Calculations on CrNi3Zn2 (P4/mmm) with PBEsol yield an elastic constant C33 of 260.3 GPa, an elastic constant C44 of 127.6 GPa, a Poisson's ratio (Hill average) of 0.300, a longitudinal speed of sound in a polycrystal of 5.992 km/s, a transverse speed of sound in a polycrystal of 3.203 km/s and an elastic Debye temperature of 476.2 K.